[BiCl2(OH)(H2O)2] dissolved in water (distorted square-based pyramidal, singlet spin state) was studied in B3LYP-D4/C-PCM with no outer waters, where its shortest Bi–Cl bond length equals 2.612 angstrom, its longest bonded Bi–Cl distance equals 2.632 angstrom, its Bi–O distance to the hydroxido ligand equals 2.136 angstrom, its d_min(Bi–OH2) equals 2.642 angstrom and its largest Bi–Ow bond distance equals 2.648 angstrom.